When As_Ga in GaAs (charge +1, spin 1/2, about Td symmetry, nucleus: As with 3 Ga at 2.47 to 2.48 Å and 1 As at 2.54 Å, with the most spin, mean of 4 alike) is calculated with HSE06 hybrid DFT (remark: the isotropic part lacks core polarization; in a test radical the isotropic part was over 25% off the all-electron value), the principal ⁷⁵As hyperfine value (smallest in size) is 95.3 MHz, the principal ⁷⁵As hyperfine value (middle in size) is 95.3 MHz and the principal ⁷⁵As hyperfine value (largest in size) is 262 MHz.